Calculated properties

Calculations on SbN2SeS in C2/m, #12 with rVV10 yield a formation energy of -0.10 eV/atom.
With HSE06, we obtain for GaKO2 in I-42d, #122 a formation energy of -1.94 eV/atom.
With PBEsol, we obtain for Ir3CoLa4Ge4 in I-42m, #121 a formation energy of -0.76 eV/atom.
Calculations on Au2Cu2SnSb in R3m with SG4 yield a formation energy of 0.06 eV/atom.
With PBEsol, we obtain for PdTeSe in P2_1/m, #11 a formation energy of -0.34 eV/atom.
Calculations on ordered MgSn0.5Si0.5As2 in I-4, #82 with PBEsol+D3(BJ) yield a formation energy of -0.24 eV/atom.
With r²SCAN, we obtain for GaAu2Y2 in Cmmm, #65 a formation energy of -0.83 eV/atom.
With PET-OMAD-S (machine-learned potential), we obtain for Sr2CuGa3 in Pmm2 a formation energy of -0.39 eV/atom.
With PET-OMat-S (machine-learned potential), we obtain for AlRuHf4C2 in P-6m2, #187 a formation energy of -0.65 eV/atom.
With OFR2, we obtain for Al2Ni3PdZr2 in P3m1, #156 a formation energy of -0.68 eV/atom.
With PET-OMat-S (machine-learned potential), we obtain for MgScY2 in P4mm, #99 a formation energy of 0.00 eV/atom.
Calculations on CdAuRhY in Pmmm, #47 with rev-vdW-DF2 yield a formation energy of -0.54 eV/atom.
With MS0, we obtain for ZrHfN2O in I4mm, #107 a formation energy of -2.35 eV/atom.
Calculations on CuLaO2 in P6_3/mmc, #194 with PBEsol yield a formation energy of -2.32 eV/atom.
Calculations on Nb2WC3 in Amm2, #38 with PET-OMat-S (machine-learned potential) yield a formation energy of -0.17 eV/atom.
Calculations on ScRh2Cu in P4/mmm with PBEsol yield a formation energy of -0.52 eV/atom.
Calculations on BP in Fm-3m with vdW-DF3-opt2 yield a formation energy of 0.60 eV/atom. When BP (cubic, F-43m) is measured, the formation enthalpy is -29 kcal/mol, or -0.629 eV/atom (295 K, from violet phosphorus).
With PET-MAD-S 1.6 (machine-learned potential), we obtain for HgBaPH in P4/nmm, #129 a formation energy of -0.52 eV/atom.
Calculations on Ge3Si2C in P3m1, #156 with r²SCAN yield a formation energy of 0.34 eV/atom.
With r²SCAN, we obtain for CdAgCuGeS3Se in P1, #1 a formation energy of -0.47 eV/atom.
Calculations on ScCa2O3Cl in P4/nmm, #129 with r²SCAN yield a formation energy of -3.28 eV/atom.
Calculations on In6PAs2Sb3 in P3m1, #156 with PBEsol yield a formation energy of -0.10 eV/atom.
With HSE06, we obtain for TaHf3N4 in P4/mmm, #123 a formation energy of -1.55 eV/atom.
With r²SCAN+rVV10, we obtain for ordered Hf0.25Ti0.75GaSb in I4mm, #107 a formation energy of -0.37 eV/atom.